DFT results

r2SCAN+rVV10 gives initially clean Au(111) after adsorption of 4.6 F atoms per nm² (in-plane supercell area: 0.87 nm2) (remark: from a provisional projection) an average ICOHP between an added F atom in an fcc hollow and its 3 bonded Au neighbors of -0.78 eV and a mean ICOBI bond order of the F–Au bonds of an fcc-site F adatom bonded to 3 Au of 0.11.